Calculated properties

r²SCAN predicts that monoclinic tellurium disulfide (C2, no. 5) has a hole effective mass in the heaviest direction of 1.19 m_e, a smallest direct gap between the top two valence bands near the band edge of 0.89 eV and a closest approach in energy of the next band to the lowest conduction band in the vicinity of the CBM of 0.23 eV.
r²SCAN gives tetragonal CaLiN (P4_2/mmc, no. 131) a hole effective mass in the heaviest direction of 1.29 m_e, a splitting between the top two valence bands at the VBM of 0.12 eV, a closest approach in energy of the next band to the lowest conduction band in the vicinity of the CBM of 1.21 eV and a smallest separation ΔE_min to the next band for near-edge hole states of 0.04 eV.
r²SCAN gives monoclinic ordered Sr0.5Ca0.5TeO3 (P2_1/m, no. 11) a hole effective mass in the heaviest direction of 6.85 m_e, a splitting between the top two valence bands at the VBM of 0.21 eV, a closest approach in energy of the next band to the lowest conduction band in the vicinity of the CBM of 0.35 eV, a smallest separation ΔE_min to the next band for near-edge hole states of 0.00 eV, an energy separation between the CBM and the opposite-spin conduction band edge of 0.00 eV and a depth of the highest opposite-spin valence state below the valence band maximum of 0.00 eV.
r2SCAN+rVV10 gives orthorhombic CdLaCsTe3 (Cmcm, no. 63) a hole effective mass in the heaviest direction of 3.08 m_e, a splitting between the top two valence bands at the VBM of 0.14 eV, a closest approach in energy of the next band to the lowest conduction band in the vicinity of the CBM of 0.15 eV and a smallest separation ΔE_min to the next band for near-edge hole states of 0.00 eV.
r2SCAN+rVV10 predicts that delafossite AgFeO2 (R-3m) has a hole effective mass in the heaviest direction of 1.77 m_e, a splitting between the top two valence bands at the VBM of 0.39 eV, a closest approach in energy of the next band to the lowest conduction band in the vicinity of the CBM of 0.11 eV and a smallest separation ΔE_min to the next band for near-edge hole states of 0.00 eV.
r²SCAN gives tetragonal BiLiOI2 (P4/nmm, no. 129) (remark: or more) a hole effective mass in the heaviest direction of 50 m_e.
r2SCAN+rVV10 gives half-Heusler BiRhZr a hole effective mass in the heaviest direction of 0.53 m_e, a splitting between the top two valence bands at the VBM of 0.00 eV, a closest approach in energy of the next band to the lowest conduction band in the vicinity of the CBM of 0.38 eV and a smallest separation ΔE_min to the next band for near-edge hole states of 0.00 eV.
r2SCAN+rVV10 gives triclinic VNbS6 (P-1, no. 2) a hole effective mass in the heaviest direction of 10.57 m_e, a splitting between the top two valence bands at the VBM of 0.49 eV, a closest approach in energy of the next band to the lowest conduction band in the vicinity of the CBM of 0.00 eV, a smallest separation ΔE_min to the next band for near-edge hole states of 0.07 eV and an average in-plane electron effective mass of 0.47 m_e.
r2SCAN+rVV10 gives In2ZrCl6 (P-31m) a hole effective mass in the heaviest direction of 4.77 m_e, a splitting between the top two valence bands at the VBM of 0.96 eV, a closest approach in energy of the next band to the lowest conduction band in the vicinity of the CBM of 0.00 eV, a smallest separation ΔE_min to the next band for near-edge hole states of 0.77 eV and an average in-plane hole effective mass of 0.48 m_e.
r²SCAN gives wurtzite manganese(II) oxide a hole effective mass in the heaviest direction of 25.25 m_e, a splitting between the top two valence bands at the VBM of 0.11 eV, a closest approach in energy of the next band to the lowest conduction band in the vicinity of the CBM of 2.31 eV, a smallest separation ΔE_min to the next band for near-edge hole states of 0.00 eV, an energy separation between the CBM and the opposite-spin conduction band edge of 0.00 eV and a depth of the highest opposite-spin valence state below the valence band maximum of 0.00 eV.
r²SCAN gives orthorhombic lead bromide (Pnnm, no. 58) a hole effective mass in the heaviest direction of 1.38 m_e, a splitting between the top two valence bands at the VBM of 0.88 eV, a closest approach in energy of the next band to the lowest conduction band in the vicinity of the CBM of 0.00 eV, a smallest separation ΔE_min to the next band for near-edge hole states of 0.51 eV, a r2SCAN mean effective mass m* of the heavier carrier type of 1.03 m_e and an electron–hole mass asymmetry at the r²SCAN level (larger mean mass divided by smaller) of 2.21.
r2SCAN+rVV10 predicts that orthorhombic Ag3TeI (Pmm2, no. 25) has a hole effective mass in the heaviest direction of 3.56 m_e, a splitting between the top two valence bands at the VBM of 0.83 eV, a closest approach in energy of the next band to the lowest conduction band in the vicinity of the CBM of 1.89 eV, a smallest separation ΔE_min to the next band for near-edge hole states of 0.05 eV and an average effective mass of the heavier carrier of 0.59 m_e.
r2SCAN+rVV10 predicts that RbScZnPo3 (Cmcm) has a hole effective mass in the heaviest direction of 1.85 m_e, a splitting between the top two valence bands at the VBM of 0.22 eV, a closest approach in energy of the next band to the lowest conduction band in the vicinity of the CBM of 0.06 eV and a smallest separation ΔE_min to the next band for near-edge hole states of 0.13 eV.
r2SCAN+rVV10 gives monoclinic germanium phosphide (C2/m, no. 12) a hole effective mass in the heaviest direction of 2.89 m_e, a splitting between the top two valence bands at the VBM of 0.56 eV, a closest approach in energy of the next band to the lowest conduction band in the vicinity of the CBM of 0.24 eV, a smallest separation ΔE_min to the next band for near-edge hole states of 0.40 eV and a limited conduction-band density-of-states mass of 0.79 m_e.
r2SCAN+rVV10 gives monoclinic InTeI (P2_1/c, no. 14) a hole effective mass in the heaviest direction of 2.65 m_e, a splitting between the top two valence bands at the VBM of 0.09 eV, a closest approach in energy of the next band to the lowest conduction band in the vicinity of the CBM of 0.09 eV and a smallest separation ΔE_min to the next band for near-edge hole states of 0.00 eV.
r2SCAN+rVV10 predicts that orthorhombic BiMnNa (Cmcm, no. 63) has a hole effective mass in the heaviest direction of 1.99 m_e, a splitting between the top two valence bands at the VBM of 0.36 eV, a closest approach in energy of the next band to the lowest conduction band in the vicinity of the CBM of 0.03 eV and a smallest separation ΔE_min to the next band for near-edge hole states of 0.07 eV.
r²SCAN gives tetragonal gold(I) chloride (I4_1/amd, no. 141) a hole effective mass in the heaviest direction of 1.92 m_e, a splitting between the top two valence bands at the VBM of 0.68 eV, a closest approach in energy of the next band to the lowest conduction band in the vicinity of the CBM of 0.18 eV and a smallest separation ΔE_min to the next band for near-edge hole states of 0.59 eV.
r²SCAN gives trigonal Cd2CaP2 (P-3m1, no. 164) a hole effective mass in the heaviest direction of 0.58 m_e, a splitting between the top two valence bands at the VBM of 0.00 eV, a closest approach in energy of the next band to the lowest conduction band in the vicinity of the CBM of 0.09 eV, a smallest separation ΔE_min to the next band for near-edge hole states of 0.00 eV and an average effective mass of the heavier carrier of 0.48 m_e.
r2SCAN+rVV10 gives monoclinic ordered GeTe0.5Se0.5 (P2_1/m, no. 11) a hole effective mass in the heaviest direction of 1.22 m_e, a splitting between the top two valence bands at the VBM of 0.38 eV, a closest approach in energy of the next band to the lowest conduction band in the vicinity of the CBM of 0.81 eV, a smallest separation ΔE_min to the next band for near-edge hole states of 0.19 eV and an average in-plane hole effective mass of 0.48 m_e.
r²SCAN gives Se5S (P2/c) a hole effective mass in the heaviest direction of 1.90 m_e, a splitting between the top two valence bands at the VBM of 0.29 eV, a closest approach in energy of the next band to the lowest conduction band in the vicinity of the CBM of 0.07 eV, a smallest separation ΔE_min to the next band for near-edge hole states of 0.16 eV and a mean in-plane m_e* (r²SCAN) of 0.30 m_e.
r²SCAN gives tetragonal Cs2SbI5 (P4/mmm, no. 123) a hole effective mass in the heaviest direction of 0.957 m_e and a splitting between the top two valence bands at the VBM of 1.25 eV.
r2SCAN+rVV10 predicts that orthorhombic Tl3IBr2 (Cmcm, no. 63) (remark: or more) has a hole effective mass in the heaviest direction of 50 m_e.
r²SCAN predicts that HgZnI4 (P-4m2) has a hole effective mass in the heaviest direction of 2.08 m_e, a splitting between the top two valence bands at the VBM of 0.00 eV, a closest approach in energy of the next band to the lowest conduction band in the vicinity of the CBM of 1.20 eV, a smallest separation ΔE_min to the next band for near-edge hole states of 0.00 eV, an energy separation between the CBM and the opposite-spin conduction band edge of 0.00 eV and a depth of the highest opposite-spin valence state below the valence band maximum of 0.00 eV.
r²SCAN gives PbZrO3 (Pbam) a hole effective mass in the heaviest direction of 1.21 m_e, a splitting between the top two valence bands at the VBM of 0.39 eV, a closest approach in energy of the next band to the lowest conduction band in the vicinity of the CBM of 0.47 eV, a smallest separation ΔE_min to the next band for near-edge hole states of 0.00 eV, an energy separation between the CBM and the opposite-spin conduction band edge of 0.00 eV and a depth of the highest opposite-spin valence state below the valence band maximum of 0.00 eV.